Task: estimate the r2SCAN+rVV10 result for an antipolar Pbca HfO$_2$ (210) slab in vacuum (8 cation layers) (indexed on a 10.0 × 5.2 × 5.0 Å cell, with 6 H2O taken up on each face per 73 Å² cell) (remark: not checked against measurements).
Answer: mean bond length of OH bound to 3 cations (at the surface) 2.25 Å, mean Bader charge of OH bound to 3 cations (at the surface) -0.68 e, mean bond length of H2O bound to 1 cation (at the surface) 2.20 Å and mean Bader charge of H2O bound to 1 cation (at the surface) -0.01 e